Simulation summary

crystal, system, method, remark, result
Si4O5N2 with an amorphous structure, "reaction Si-N + HCl → Si-Cl + H-N of one molecule with one Si-N bond, at one 1.75 Å bond picked for a low transition state, with the attacked Si bonded to 2 O and 2 N, and the leaving N to 3 Si at angles of 115° and 129° to the bond, in the product", r2SCAN+rVV10, a learned potential made the glass; the attacked bond doesn't fully break, partial charge of the attacked silicon from Bader analysis 3.13 e; Bader effective charge of the departing N atom -2.02 e; Bader charge q of the Cl from the incoming molecule -0.74 e; transferred-H Bader charge 0.48 e
organosilicate glass (SiCOH) with one methyl group to each Si (modelled as Si22C22O33H66), "reaction Si-O + CH3OH → Si-OCH3 + H-O of one molecule with one Si-O bond, at one 1.63 Å bond picked for a low product, with the attacked Si bonded to 4 O, and the leaving O to 2 Si at an angle of 128° to the bond, at the transition state", r2SCAN+rVV10, the glass is a bond-switching model, partial charge of the attacked silicon from Bader analysis 3.25 e; Bader effective charge of the departing O atom -1.55 e; Bader charge q of the O from the incoming molecule -1.30 e; transferred-H Bader charge 0.64 e
"boron-doped amorphous silica (4 B per 15 Si, Si30B8O72 supercell)", "reaction Si-O + H2 → Si-H + H-O of one molecule with one Si-O bond, product of attack on a representative 1.63 Å Si–O bond, attacked Si initially coordinated by 4 O, leaving O by 2 Si at 126° to that bond", r2SCAN+rVV10, the glass is a bond-switching model, partial charge of the attacked silicon from Bader analysis 3.12 e; Bader effective charge of the departing O atom -1.47 e; net Bader charge on the reacting molecule's attacking H -0.65 e; transferred-H Bader charge 0.66 e
low-density amorphous form of SiO2, "reaction Si-O + NH3 → Si-NH2 + H-O of one molecule with one Si-O bond, at one 1.63 Å bond picked for a low transition state and for a low product, with the attacked Si bonded to 4 O, and the leaving O to 2 Si at an angle of 160° to the bond, with the molecule beside it, before it reacts", r2SCAN+rVV10, the glass is a bond-switching model, partial charge of the attacked silicon from Bader analysis 3.26 e; Bader effective charge of the departing O atom -1.64 e; Bader charge q of the N from the incoming molecule -1.33 e; transferred-H Bader charge 0.45 e